Task: estimate the r2SCAN on r2SCAN+rVV10 geometries result for a surface P atom (bonded to H and 3 In; 0.4 Å below the adsorbate-free surface's top heavy atom) beside the adsorbed product of the step MeOH → OMe* + H* (MeOH dissociates at a bond to H) on clean InP(110) (coverage 0.68 × 10¹⁴ cm⁻²) (remark: the product may have lower forms).
Answer: Bader effective charge of phosphorus in the ground state -0.17 e and Bader charge of P with the core hole (hole charge included) -0.52 e